Calculated properties

formula	symmetry	theory	formation energy [eV/atom]
Sr2HfZrO6	P4/mbm	GGA-PBE	-3.3